First-principles data

r2SCAN meta-GGA gives RhPSe (space group Pca21) an energy separation ΔE to the next valence band of 0.05 eV.
r2SCAN meta-GGA gives orthorhombic ZnSO4 (space group Cmcm, #63) an energy separation ΔE to the next valence band of 0.00 eV.
r2SCAN meta-GGA predicts that NaPb2IO6 (space group P21/c) has an energy separation ΔE to the next valence band of 0.00 eV.
r²SCAN+rVV10 gives BaSr3S4 (space group Cmmm) an energy separation ΔE to the next valence band of 0.00 eV.
r²SCAN+rVV10 gives monoclinic C4H4FN3O (space group P21/c, #14) an energy separation ΔE to the next valence band of 0.00 eV.
r2SCAN meta-GGA predicts that monoclinic TlSr2TaO6 (space group P21/c, #14) has an energy separation ΔE to the next valence band of 0.00 eV.
r²SCAN+rVV10 predicts that orthorhombic RbAg2AsS4 (space group I222, #23) has an energy separation ΔE to the next valence band of 1.09 eV.
r²SCAN+rVV10 gives Rb4OF2 (space group Pbam) an energy separation ΔE to the next valence band of 0.00 eV.
r²SCAN+rVV10 predicts that triclinic C14H14O6 (space group P-1, #2) has an energy separation ΔE to the next valence band of 0.24 eV.
r²SCAN+rVV10 gives orthorhombic HSO3F (space group P212121, #19) an energy separation ΔE to the next valence band of 0.00 eV.
r2SCAN meta-GGA gives trigonal Ra3MgNb2O9 (space group P-3m1, #164) an energy separation ΔE to the next valence band of 0.00 eV.
r2SCAN meta-GGA predicts that monoclinic Sr2TiSnO6 (space group C2/m, #12) has an energy separation ΔE to the next valence band of 0.04 eV.
r²SCAN+rVV10 predicts that trigonal PaSeSBr (space group P3m1, #156) has an energy separation ΔE to the next valence band of 0.49 eV.
r²SCAN+rVV10 predicts that monoclinic C7H4N3OTl (space group P21/c, #14) has an energy separation ΔE to the next valence band of 0.00 eV.
r2SCAN meta-GGA gives monoclinic Tl3AgCr4O14 (space group C2/c, #15) an energy separation ΔE to the next valence band of 0.00 eV.
r²SCAN+rVV10 gives triclinic C7H12O10PbS (space group P-1, #2) an energy separation ΔE to the next valence band of 0.14 eV.
r2SCAN meta-GGA predicts that monoclinic LiSrBiS3 (space group P21/m, #11) has an energy separation ΔE to the next valence band of 0.21 eV.
r2SCAN meta-GGA gives rhombohedral Rb2LiRh3F12 (space group R-3m, #166) an energy separation ΔE to the next valence band of 0.01 eV.
r2SCAN meta-GGA predicts that orthorhombic Ra2PoF8 (space group Imm2, #44) has an energy separation ΔE to the next valence band of 0.51 eV.
r²SCAN+rVV10 gives tetragonal Cs2Sr2BiAs (space group P4mm, #99) an energy separation ΔE to the next valence band of 0.00 eV.
r2SCAN meta-GGA gives monoclinic Ag3PdF7 (space group Cm, #8) an energy separation ΔE to the next valence band of 0.02 eV.
r²SCAN+rVV10 predicts that monoclinic Cs4AsH (space group C2/c, #15) has an energy separation ΔE to the next valence band of 0.00 eV.
r²SCAN+rVV10 predicts that rhombohedral K3TaPo3Se (space group R3m, #160) has an energy separation ΔE to the next valence band of 0.38 eV.
r²SCAN+rVV10 predicts that In(IO3)2(OH)·H2O (space group P-1) has an energy separation ΔE to the next valence band of 0.00 eV.
r2SCAN meta-GGA gives monoclinic Nd2WO6 (space group C2/c, #15) an energy separation ΔE to the next valence band of 0.24 eV.
r2SCAN meta-GGA predicts that wurtzite ZnS (space group P63mc, #186) has an energy separation ΔE to the next valence band of 0.00 eV.
r2SCAN meta-GGA predicts that monoclinic NaLi2Nb3N6 (space group C2/m, #12) has an energy separation ΔE to the next valence band of 0.00 eV.
r²SCAN+rVV10 predicts that BiAl2Te4 (space group P4/nnc) has an energy separation ΔE to the next valence band of 0.00 eV.
r2SCAN meta-GGA predicts that tetragonal LaAgCdF6 (space group P42nm, #102) has an energy separation ΔE to the next valence band of 0.00 eV.
r2SCAN meta-GGA predicts that trigonal RbScCr2O8 (space group P-3m1, #164) has an energy separation ΔE to the next valence band of 0.08 eV.
r²SCAN+rVV10 predicts that orthorhombic Li(NH3)2NH2 (space group C2221, #20) has an energy separation ΔE to the next valence band of 0.00 eV.
r2SCAN meta-GGA gives AgVO2(SeO3) (space group Pbcm) an energy separation ΔE to the next valence band of 0.00 eV.